Calculated properties

With RPBE, we obtain for LaVZn2 (P4/mmm) (on the lattice of LaMnZn2) a magnetic moment per atom of 0.40 μB/atom.
With LDA, we obtain for PtSe (P63/mmc) an electronic density of states near the Fermi level (within about 0.2 eV) of 0.550 states/eV per atom.
Calculations on PtNi3PbSi (P3m1, No. 156) with TPSS yield an electronic density of states near the Fermi level (within about 0.4 eV) of 0.582 states/eV per atom.
With PET-OMat-S (machine-learned potential), we obtain for ScSbSeTe2 (Imm2) (remark: without LO-TO splitting) a highest-frequency Γ mode without LO–TO splitting of 218 1/cm.